Calculations on MgTi2Ni3 in P4/mmm with r2SCAN + spin-orbit coupling yield a MAE/V of -0.034 MJ/m³ and a magnetic anisotropy energy (MAE) of -0.018 meV per magnetic atom.

Calculations on Ti6Fe5Ge in Immm with r2SCAN + spin-orbit coupling yield a MAE/V of 0.039 MJ/m³ and a magnetic anisotropy energy (MAE) of 0.0081 meV per magnetic atom.

With r2SCAN + spin-orbit coupling, we obtain for Co4Ga3Ge in R3, rhombohedral a MAE/V of 0.21 MJ/m³, a magnetic anisotropy energy (MAE) of 0.032 meV per magnetic atom, a μ₀H_K of 1.4 T, a κ (magnetic hardness) of 1.34 and an upper bound on (BH)_max of 29 kJ/m³.

With r2SCAN + spin-orbit coupling, we obtain for ScCrNbO6 in P-31c, trigonal a MAE/V of -0.38 MJ/m³ and a magnetic anisotropy energy (MAE) of -0.24 meV per magnetic atom.

Calculations on SrMnS2 in Cmcm, orthorhombic with r2SCAN + spin-orbit coupling yield a MAE/V of 0.040 MJ/m³.

Calculations on CrFe14Si in Cmmm with r2SCAN + spin-orbit coupling yield a MAE/V of 0.092 MJ/m³, a magnetic anisotropy energy (MAE) of 0.0072 meV per magnetic atom, a μ₀H_K of 0.11 T, a κ (magnetic hardness) of 0.17 and an upper bound on (BH)_max of 174 kJ/m³.

Calculations on Cr5Mn6Al in Cmmm, orthorhombic with r2SCAN + spin-orbit coupling yield a MAE/V of 0.038 MJ/m³, a magnetic anisotropy energy (MAE) of 0.0037 meV per magnetic atom, a μ₀H_K of 0.19 T, a κ (magnetic hardness) of 0.44 and an upper bound on (BH)_max of 47 kJ/m³.

With r2SCAN + spin-orbit coupling, we obtain for CaCoPdSi2 in I-4m2, tetragonal a MAE/V of 0.058 MJ/m³ and a magnetic anisotropy energy (MAE) of 0.030 meV per magnetic atom.

Calculations on Hf3Fe2Ru in P4/mmm, tetragonal with r2SCAN + spin-orbit coupling yield a MAE/V of -1.37 MJ/m³ and a magnetic anisotropy energy (MAE) of -0.41 meV per magnetic atom.

With r2SCAN + spin-orbit coupling, we obtain for Rb3MoCl6 in P-31c, trigonal a MAE/V of 0.0028 MJ/m³ and a magnetic anisotropy energy (MAE) of 0.0061 meV per magnetic atom.

Calculations on K2MnSe2 in Ibam, orthorhombic with r2SCAN + spin-orbit coupling yield a MAE/V of 0.0035 MJ/m³ and a magnetic anisotropy energy (MAE) of 0.0032 meV per magnetic atom.

Calculations on FeAlO3 in Pnma, orthorhombic with r2SCAN + spin-orbit coupling yield a MAE/V of 0.073 MJ/m³ and a magnetic anisotropy energy (MAE) of 0.020 meV per magnetic atom.